First-principles data

crystal  space group  case  method  remark  result
amorphous oxide with a metal composition of In:Ga:Zn = 3:1:1  -  In atom (bonded to 6 O; 3.55 Å from the defect) at interstitial H (charge -1; as H on metal; nearest metals In at 1.7 Å, In at 2.1 Å, In at 3.1 Å, In at 3.5 Å and Ga at 4.0 Å)  LAK on r2SCAN geometries  such values missed their lab check, which had only other elements; a learned potential made the glass; usually not the lowest form at this charge; includes a lasting rearrangement of the glass; the sign means little, as η is near 1  ¹¹⁵In quadrupolar coupling constant C_Q -172 MHz
MoO₂Br₂* + SiH₃* → MoO₂Br* + SiH₃Br* step on the (110) surface of Mo₃Si with Si termination  -  -  harmonic transition-state theory on optB88-vdW//rev-vdW-DF2  the same calculation in rev-vdW-DF2 missed its lab check on barriers; close to its periodic image, so may depend on the cell's size; a lower path, on which other bonds change too, may exist  log10 k_fwd (s⁻¹ per site, unit coverages) at 200 °C 3.5; log10 k_fwd (s⁻¹ per site, unit coverages) at 300 °C 5.1; log10 k_fwd (s⁻¹ per site, unit coverages) at 400 °C 6.2; 300 °C reverse rate constant per site at unit coverages, log10(k/s⁻¹) 5.7
tungsten cluster (n = 2) on a bare MgO(100) substrate  -  most stable isomer lying flat on the surface  r2SCAN+rVV10  -  minimum W-W interatomic distance in the cluster 2.19 Å; shortest bond length to surface O 2.05 Å; Q_Bader of the cluster -0.25 e; μ_spin(cluster), Hirshfeld 0.0 μ_B; adhesion energy relative to the free cluster frozen in its supported geometry (positive = bound) 2.68 eV
gas-phase reaction Mo(CO)5 → Mo(CO)4 + CO  -  -  a collision-limit estimate on PBE0-D3(BJ)  not checked against measurements  upper limit of log10 k∞ (k∞ in s⁻¹) at 200 °C 0.0; upper limit of log10 k∞ (k∞ in s⁻¹) at 300 °C 3.2; upper limit of log10 k∞ (k∞ in s⁻¹) at 400 °C 5.4
ZrO₂:Y (6.25 cat%) in the monoclinic P21/c phase with compensating V_O on 1.56% of sites  -  lattice-matched to the polar phase's (001) plane under -2% biaxial strain, own minimum-energy orientation, cation disorder from a single Zr₃₀Y₂O₆₃ SQS  DFT (LDA)  not checked against measurements  average clamped static dielectric constant 18.2; strain-clamped static relative permittivity normal to the film, longest cell axis out of plane and unique twofold axis in plane 15.7; direction-averaged optical permittivity 5.23; minimum principal value of the static relative permittivity tensor at fixed strain 15.6; intermediate principal low-frequency dielectric constant at constant strain, ionic plus electronic 18.9; largest principal static relative permittivity ε^S 20.1
gaseous FSO3H  -  name: fluorosulfonic acid  ωB97M-V//ωB97X-D3(BJ)  -  first vertical ionization energy 12.87 eV; adiabatic IE 12.08 eV
AlCo  Pm-3m  freestanding 0.73 nm thick membrane with (111) surface orientation, made, 9 atomic layers thick, Al-terminated top and bottom, current in the [1-21] direction at 300 K  r2SCAN on rescaled PBEsol geometries  not checked against measurements  Sharvin conductance per unit width with EF shifted by -0.2 eV 8.85 G₀/nm; Sharvin conductance per unit width with EF shifted by -0.1 eV 8.20 G₀/nm; Sharvin conductance per unit width with EF shifted by +0.1 eV 6.45 G₀/nm; Sharvin conductance per unit width with EF shifted by +0.2 eV 5.75 G₀/nm
non-crystalline Ga₂O₃  -  Ga atom (neighbours O at 1.85, 1.85, 1.88 and 1.90 Å; nearest metal Ga at 2.95 Å; 4.99 Å from the defect) at an O vacancy (charge +1; the missing O was bonded to 3 Ga; nearest metals Ga at 1.7 Å, Ga at 2.1 Å, Ga at 2.4 Å, Ga at 3.2 Å and Ga at 3.4 Å)  DFT (r2SCAN)  not checked against measurements; a learned potential made the glass; this method's Ga and In couplings were 30 to 70% too small in two measured radicals; the isotropic part lacks core polarization; this form is never the stable one in HSE06  isotropic average Tr(A)/3 of the ⁶⁹Ga hyperfine tensor 117 MHz; principal hyperfine parameter Aii(⁶⁹Ga), smallest by absolute value 114 MHz; intermediate-magnitude principal value of the ⁶⁹Ga hyperfine tensor 114 MHz; ⁶⁹Ga HFC tensor principal value of greatest magnitude 122 MHz
gaseous NbI4  -  name: niobium tetraiodide  ωB97X-D3(BJ)  -  Nb–I distance (center to ligand) 2.579 Å; θ_min(I–Nb–I) 107 °; maximum bond angle θ(I-Nb-I) 111 °
the gas-phase ion-pair formation e⁻ + Zn(OSiMe3) → Zn⁺ + OSiMe3⁻ + e⁻  -  -  PBE0-D3(BJ)//ωB97X-D3(BJ)  not checked against measurements  thermochemical onset at 0 K 8.50 eV
Mo(N(CH3)2)4 adsorbed on Mo(110) precovered with 4.6 O per nm²  -  A = 1.75 nm²  RPBE//rev-vdW-DF2  the same calculation in rev-vdW-DF2 missed its lab check on clean surfaces  adsorption energy E_ads (negative = bound) -0.07 eV
a-Al₂O₃/ML-MoS₂  -  O dangling bond (backed by one Al) (charge +1; 0.2 Å into the amorphous Al2O3 from the interface; nearest its centre are O at 0.0 Å, S at 1.5 Å and Al at 1.9 Å) in a stack  PBEsol on HSE06+D3(BJ) geometries  atoms' shifts narrowly missed their lab check; one small model of the interface; atoms move off their sites  initial-state shift in the 2p binding energy of one sulfur atom caused by the defect centered 3.3 Å away 0.30 eV; initial-state shift in the 2p binding energy of one sulfur atom caused by the defect centered 3.4 Å away 0.44 eV; initial-state shift in the 1s binding energy of one oxygen atom caused by the defect centered 3.4 Å away 0.21 eV; initial-state shift in the 3d binding energy of one molybdenum atom caused by the defect centered 3.4 Å away 0.31 eV; initial-state shift in the 2p binding energy of one sulfur atom caused by the defect centered 3.5 Å away 0.23 eV; initial-state shift in the 2p binding energy of one aluminum atom caused by the defect centered 3.5 Å away 0.22 eV
gaseous TiI3  -  name: titanium triiodide  ωB97X-D3(BJ)  -  harmonic vibrational frequency of mode 1 of 6 (ascending order) 43 cm^-1; harmonic vibrational frequency of mode 2 of 6 (ascending order) 45 cm^-1; harmonic vibrational frequency of mode 3 of 6 (ascending order) 60 cm^-1; harmonic vibrational frequency of mode 4 of 6 (ascending order) 169 cm^-1; harmonic vibrational frequency of mode 5 of 6 (ascending order) 365 cm^-1; harmonic vibrational frequency of mode 6 of 6 (ascending order) 366 cm^-1
alpha-Al₂O₃  R-3c  Na at an interstitial site, +1 charge state, 1 × 10²⁰ defects per cm³, excluding scattering by free carriers, isotropic average  HSE06 (partly with r2SCAN force constants) + T-matrix and Boltzmann transport  the same calculation in r2SCAN missed its lab check on dopants that give free carriers; the defect's scattering is probably a little low  κph at T = 200 K 58.2 W/(m K); κph at T = 400 K 23.1 W/(m K); κph at T = 600 K 15.2 W/(m K)
4H-SiC  -  P at an interstitial site, in the lowest-lying minimum on its diffusion path  DFT (r2SCAN)  a rival form or path lies close; not checked against measurements  V_rel (q = -1, EF = VBM) 23.3 Å3; V_rel (q = -1, EF = CBM) 23.0 Å3
the reaction RhH(CO)3* → Rh(CO)3* + H* on Rh(111)  -  -  harmonic transition-state theory on rev-vdW-DF2  this method missed its lab check on barriers  log10 kf(200 °C) in s⁻¹ 11.6; log10 kf(300 °C) in s⁻¹ 11.8; log10 kf(400 °C) in s⁻¹ 12.0; 300 °C reverse rate constant per site at unit coverages, log10(k/s⁻¹) 9.1
amorphous oxide with a metal composition of In:Ga:Zn = 2:1:1  -  In atom (bonded to 5 O at 2.11 to 2.22 Å), undefected host, quenched structure no. 1  HSE06 on r2SCAN geometries  such values missed their lab check, which had only other elements; a learned potential made the glass  ¹¹⁵In quadrupolar coupling constant C_Q 267 MHz
a-SiO₂ with an OH site density of 4.1 sites/nm²  -  reaction [CHO2]* + MoO2Cl2 → Cl* + [CHO2]MoO2Cl at a full inhibitor layer of HCOOH (bound by HCOOH + OH* → CHO2* + H2O; 4.1 per nm²), lateral cell area 1.45 nm², under 10 Pa of gas  transition-state theory on ωB97M-V//r2SCAN+rVV10  not checked against measurements; an unconfirmed saddle; one patch of a glass that a learned potential made; the slab has a lower form; with estimated vibrations  log10 of the net turnover frequency in s⁻¹ at 250 °C, neglecting competing reactions -9.7; log10 of the net turnover frequency in s⁻¹ at 400 °C, neglecting competing reactions -7.6; log10 of the net turnover frequency in s⁻¹ at 550 °C, neglecting competing reactions -6.2
cubic Sc₂O₃  -  substitutional As impurity at the O site  G0W0 from r2SCAN + r2SCAN relaxation energies  an unsure finite-size correction; the host's gap may be too narrow; not converged with the cell's size; not checked against measurements  trap level Et − Ev (5+/4+) 1.96 eV; trap level Et − Ev (4+/3+) 2.09 eV
amorphous oxide with a metal composition of In:Ga:Zn = 4:1:1  -  In atom (bonded to 6 O at 2.12 to 2.25 Å), undefected host, quenched structure no. 4  r2SCAN with semicore states  such values missed their lab check, which had only other elements; a learned potential made the glass  ¹¹⁵In quadrupolar coupling constant C_Q 128 MHz
the gas-phase reaction W(PF3)5 → W(PF3)4 + PF3  -  -  a collision-limit estimate on PBE0-D3(BJ)  not checked against measurements  upper limit of log10 k∞ (k∞ in s⁻¹) at 200 °C -3.9; upper limit of log10 k∞ (k∞ in s⁻¹) at 300 °C -0.1; upper limit of log10 k∞ (k∞ in s⁻¹) at 400 °C 2.6
Cu  Fm-3m  freestanding nanowire (growth direction [110], diameter 0.63 nm), periodic cell containing 7 atoms  RPBE on rescaled r2SCAN geometries  this method missed its lab check on elements' work functions  electron work function 4.29 eV
the aqueous cleavage of the Si-Br bond of Si(SiH3)3-Br (a cluster model of silicon after a halogen's etch) by water (helped by HF)  -  3 further explicit waters, etchant at 1 mol/L, associative path  r2SCAN-D4/SMD//B3LYP-D4  this method missed its lab check; in ωB97M-V/SMD it lies below a neighboring minimum, so is no barrier from that side  ΔG(TS2, Si–Br cleavage + 2 H transfers) vs. separated reactants at 25 °C 21.5 kJ mol⁻¹
amorphous oxide with a metal composition of In:Ga:Zn = 5:1:6  -  Zn atom (neighbours O at 1.90, 1.90, 1.97 and 2.16 Å; nearest metal Zn at 2.99 Å), undefected host, quenched structure no. 2  DFT (r2SCAN)  not checked against measurements; a learned potential made the glass  initial-state Zn 1s core-level shift (CLS) from the mean Zn binding energy in the defect-free film -0.01 eV
(2×1)-reconstructed Si₀.₅Ge₀.₅(100) surface with each dimer atom terminated by one hydrogen atom  -  etch step F2(g) → F (on the site's neighbour Ge) + F (on the site's neighbour Ge), with the surface's Ge-Ge parted (the first reaction of F2 near the Si-Ge back bond of (*Ge)(*GeH)(*Si)SiH), at a site with one Si that starts bonded to H at 1.49, Si at 2.36, Ge at 2.40 and Ge at 2.45 Å, 1.22 nm² cell  r2SCAN+rVV10  not checked against measurements; one random arrangement of the alloy  reaction energy from separated reactants to product -4.23 eV
one H-for-Al substitution 4.0 Å deep in Al₃Ta(110) with Al termination  -  H sits at the side of the vacancy, whose formation is included  BEEF-vdW on rescaled rev-vdW-DF2 geometries  the same calculation in rev-vdW-DF2 missed its lab check on pure metals  substitution energy (H taken from gaseous ½ H2, Al returned to solid Al) 2.00 eV
pristine (0001) facet of β-phase Si₃N₄  -  surface Si atom (bonded to 3 N, and to O of the adsorbate; 1.6 Å below the adsorbate-free surface's top heavy atom) beside adsorbed atomic O, surface coverage 0.67 nm⁻²  HSE06 ΔSCF on r2SCAN+rVV10 geometries  its lab check passed, but had no case like this; the surface is metastable, as it has a lower form; a bond of the surface opens  Si 2p3/2 BE (vs. E_vac of the adsorbate-free surface, one-point calibration to experiment) 107.51 eV; silicon 2p3/2 core-electron binding energy shift (ΔCEBE) from the same level in the substrate 0.69 eV
Cr migration along the Σ5 (310)[001] symmetric tilt grain boundary in fcc Au  -  -  DFT (r2SCAN)  this method missed its lab check  diffusion activation energy along [1-30], including any defect formation 0.93 eV
gaseous TiH2Cl⁺  -  triplet, rearranged, cation of: chlorodihydridotitanium  r2SCAN-D4//ωB97X-D3(BJ)  the singlet is spin-contaminated, so the true gap is probably about twice this  electronic energy of the singlet state with respect to the triplet state 0.42 eV
amorphous InGaZnO4 with 6.9 OH per nm²  -  MoO2Cl2 adsorbed on a full inhibitor layer of (dimethylamino)trimethylsilane (bound by SiMe3(NMe2) + H* → SiC3H9* + C2H7N; 3.4 per nm²), 1.16 nm² cell, gas at 10 Pa  transition-state theory on rev-vdW-DF2//r2SCAN+rVV10  not checked against measurements; one patch of a glass that a learned potential made; the slab has a lower form; with estimated vibrations  log₁₀ of the equilibrium fractional surface coverage of the undissociated molecule at 400 °C, reactions excluded -11.4
Mg/Zr co-substituted wurtzite AlN with cation-site fractions of 16.7% Mg and 16.7% Zr  -  zero pressure, one Al₃₂Mg₈Zr₈N₄₈ SQS  DFT (r2SCAN)  the same calculation in r2SCAN+rVV10 missed its lab check  ε∞ perpendicular to c 4.91; ε∞,∥ 5.12
hydroxylated m-ZrO₂(-111), bridging OH coverage 4.5 nm⁻²  -  reaction O-H* + MoO2Cl2 → O-MoO2Cl* + HCl at a full inhibitor layer of aniline (bound by aniline + OH* → C6H6N* + H2O; 2.3 per nm²), lateral cell area 1.33 nm², under 10 Pa of gas  transition-state theory on HSE06-D3(BJ)//r2SCAN+rVV10  not checked against measurements; from a constrained structure, not a true saddle; the products lie above the transition state; the separated products may be too high; with estimated vibrations  log10 of the net turnover frequency in s⁻¹ at 250 °C, neglecting competing reactions -2.7; log10 of the net turnover frequency in s⁻¹ at 400 °C, neglecting competing reactions 0.9; log10 of the net turnover frequency in s⁻¹ at 550 °C, neglecting competing reactions 2.2